## beta-Ga2O3 in C2/m, Nb on Ga's site, octahedral Ga site, charge +2
PBEsol results
distance from Nb to O (the 2 nearest O): 1.90 Å
stretching force constant between Nb and O (the 2 nearest O): 15.3 eV/Å²
distance from Nb to O (the 3rd nearest O): 1.96 Å
stretching force constant between Nb and O (the 3rd nearest O): 10.3 eV/Å²
distance from Nb to O (the 4th nearest O): 2.02 Å
stretching force constant between Nb and O (the 4th nearest O): 6.7 eV/Å²

## GaInZnO₄ in R3m, #160, Nb_Ga center, ordered cell, defect charge +2
HSE06 results
remark: its small supercell probably lowers the symmetry
distance from Nb to O (the 3 nearest O): 1.88 Å
stretching force constant between Nb and O (the 3 nearest O): 18.9 eV/Å²
distance from Nb to O (the 4th to 5th nearest O): 1.97 Å
stretching force constant between Nb and O (the 4th to 5th nearest O): 8.2 eV/Å²